Simulation summary

Within HSE06, the yttrium gallium oxide Y6Ga2O in Fm-3m is found to have a calculated band gap of 0.00 eV.
the lead cadmium selenide PbCd4Se5 in Imm2 (-4.5% strain applied along the [001] axis) was studied in HSE06, where its calculated band gap equals 1.94 eV.
the rubidium osmium oxide Rb4OsO4 in C2/m was studied in HSEsol, where its calculated band gap equals 1.86 eV.
Within TASK, LuInSc2Tl4Se8 in C2/m (at 1 GPa) is found to have a calculated band gap of 0.24 eV.